{"formula": "Ga2Pt9Ta", "sg": "P4/mmm, No. 123", "case": "V_Pt (q = 0) center (site 1 of 4), 24-atom cell", "xc": "HSE06", "DOS near EF (about ±0.4 eV) [states/eV per atom]": 0.343}
{"formula": "Mg4GaSn3", "sg": "P4/mmm", "xc": "HISS", "remark": "doubtful", "DOS near EF (about ±0.4 eV) [states/eV per atom]": 0.378}
{"formula": "Ti5Si3 (pentatitanium trisilicide)", "sg": "P63/mcm, No. 193", "case": "C_Si center, 5.56% C", "xc": "r2SCAN", "DOS near EF (about ±0.4 eV) [states/eV per atom]": 0.639}
{"formula": "Ag2CuS4Si", "sg": "I-4, No. 82", "xc": "HSE06", "remark": "doubtful: the average over energy may be far from the value at the Fermi level itself, and can even change the other way", "DOS near EF (about ±0.4 eV) [states/eV per atom]": 0.508}
{"formula": "Mg2Pd5Pt7Sc2", "sg": "I-42m, No. 121", "xc": "optB86b-vdW", "DOS near EF (about ±0.4 eV) [states/eV per atom]": 0.802}
{"formula": "AlCu3", "sg": "P3m1, No. 156", "case": "Ga_Al center (site 1 of 2), 25% Ga", "xc": "HSE06", "remark": "doubtful: the k-mesh, or the interpolation on it, may be too coarse", "DOS near EF (about ±0.4 eV) [states/eV per atom]": 0.261}
{"formula": "ordered TiSi0.75Ge0.25", "sg": "P2/m, No. 10", "xc": "HSEsol", "DOS near EF (about ±0.4 eV) [states/eV per atom]": 0.394}
{"formula": "RuSc5", "sg": "P-1, No. 2", "xc": "HISS", "DOS near EF (about ±0.4 eV) [states/eV per atom]": 0.742}
{"formula": "CuO4Sn3", "case": "F_O center (next to 4 Sn) in a sheet, 1 in 16", "xc": "HSE06", "DOS near EF (about ±0.4 eV) [states/eV per atom]": 0.106}
{"formula": "CaLaO6Ti2", "sg": "R32, No. 155", "xc": "OFR2", "DOS near EF (about ±0.4 eV) [states/eV per atom]": 0.295}
{"formula": "B3CaN6Sr4", "sg": "Im-3m, No. 229", "xc": "PBEsol", "DOS near EF (about ±0.4 eV) [states/eV per atom]": 0.399}
{"formula": "C4Mo2SiTi", "sg": "P3m1, No. 156", "case": "V_Ti (q = 0) center, 32-atom cell", "xc": "PBEsol", "DOS near EF (about ±0.4 eV) [states/eV per atom]": 0.323}
{"formula": "BiF6Ru", "sg": "R-3, No. 148", "case": "Ti_Ru center, 1 in 4", "xc": "PBEsol", "DOS near EF (about ±0.4 eV) [states/eV per atom]": 0.595, "maximum spin magnetic moment on a single atom [μB]": 0.540}
{"formula": "AgCo2Cu6Ni6", "sg": "Fmm2, No. 42", "xc": "r2SCAN+rVV10", "DOS near EF (about ±0.4 eV) [states/eV per atom]": 0.783, "spin polarization near the Fermi level [%]": -61.03, "maximum spin magnetic moment on a single atom [μB]": 2.009}
{"formula": "CuSc3Si2Zn3", "sg": "P31m, No. 157", "case": "V_Sc (q = 0) center, 27-atom cell", "xc": "r2SCAN", "DOS near EF (about ±0.4 eV) [states/eV per atom]": 0.341}
{"formula": "AlNb6Sn", "sg": "Pm-3, No. 200", "xc": "HSE06", "DOS near EF (about ±0.4 eV) [states/eV per atom]": 0.859}
{"formula": "Ag2Au4La", "sg": "I4/mmm, No. 139", "case": "Pb_Ag center, 25% Pb", "xc": "MS-PBEl", "DOS near EF (about ±0.4 eV) [states/eV per atom]": 0.404}
{"formula": "Ga2Hf5Ir", "sg": "Fmmm, No. 69", "case": "V_Ir (q = 0) center, 32-atom cell", "xc": "r2SCAN+SOC", "DOS near EF (about ±0.4 eV) [states/eV per atom]": 0.888}
{"formula": "AuH3Ti3", "sg": "Pm-3n, No. 223", "case": "C_i (q = 0) center, 28-atom cell", "xc": "r2SCAN+SOC", "DOS near EF (about ±0.4 eV) [states/eV per atom]": 0.473}
{"formula": "CuNiSr2", "sg": "R3m, No. 160", "case": "V_Sr (q = 0) center (site 2 of 2), 28-atom cell", "xc": "PBEsol", "DOS near EF (about ±0.4 eV) [states/eV per atom]": 0.698}
{"formula": "inverse Heusler CoFe2Ge", "xc": "LDA+SOC", "DOS near EF (about ±0.4 eV) [states/eV per atom]": 0.830, "maximum spin magnetic moment on a single atom [μB]": 2.568, "magnitude of the largest atomic orbital magnetic moment [μB]": 0.058}
{"formula": "Pd8Pt", "sg": "I4/mmm, No. 139", "case": "B_i (q = 0) center, 27-atom cell", "xc": "HSE12", "DOS near EF (about ±0.4 eV) [states/eV per atom]": 0.982}
{"formula": "BMn2Rh6", "sg": "Fm-3m, No. 225", "case": "B_i (q = 0) center, 36-atom cell", "xc": "r2SCAN", "DOS near EF (about ±0.4 eV) [states/eV per atom]": 0.863, "spin polarization near the Fermi level [%]": 28.97}
{"formula": "Cu8Ti", "sg": "I4/mmm, No. 139", "case": "Mn_Cu center (next to 10 Cu and 2 Ti), 1 in 24", "xc": "r2SCAN", "DOS near EF (about ±0.4 eV) [states/eV per atom]": 0.612, "spin polarization near the Fermi level [%]": -18.77, "maximum spin magnetic moment on a single atom [μB]": 3.579}
{"formula": "AuCoLa6Rh2", "sg": "R3, No. 146", "case": "V_Rh (q = 0) center (next to 1 Au and 6 La), 30-atom cell", "xc": "TM", "DOS near EF (about ±0.4 eV) [states/eV per atom]": 0.925}
{"formula": "BiC2GeHf4", "sg": "P-6m2, No. 187", "case": "Si_Ge center, 1 in 4", "xc": "HSE06", "DOS near EF (about ±0.4 eV) [states/eV per atom]": 0.348}
{"formula": "AgMg2Ni", "sg": "P4/mmm, No. 123", "case": "Zn_Ag center, 1 in 8", "xc": "HSE06", "DOS near EF (about ±0.4 eV) [states/eV per atom]": 0.335}
{"formula": "La8Ge5As", "sg": "I-4", "case": "neutral C interstitial, 28-atom cell", "xc": "PBEsol", "DOS near EF (about ±0.4 eV) [states/eV per atom]": 0.616}
{"formula": "MoN6Ta5", "sg": "P-6, No. 174", "xc": "HISS", "DOS near EF (about ±0.4 eV) [states/eV per atom]": 0.196}
{"formula": "In2Al2NAs3", "sg": "Amm2", "case": "neutral As-on-N antisite, 32-atom cell", "xc": "PBEsol", "DOS near EF (about ±0.4 eV) [states/eV per atom]": 0.126}
{"formula": "Sc2Te3", "sg": "C2/m", "case": "neutral Sc interstitial, 30-atom cell", "xc": "PBEsol", "DOS near EF (about ±0.4 eV) [states/eV per atom]": 0.313}
{"formula": "CoCuNi2", "sg": "I-4m2, No. 119", "case": "V_Ni (q = 0) center (site 1 of 2), 36-atom cell", "xc": "BEEF-vdW", "DOS near EF (about ±0.4 eV) [states/eV per atom]": 1.169, "spin polarization near the Fermi level [%]": -68.45, "total spin magnetic moment of the cell [μB]": 24.44, "maximum spin magnetic moment on a single atom [μB]": 1.707}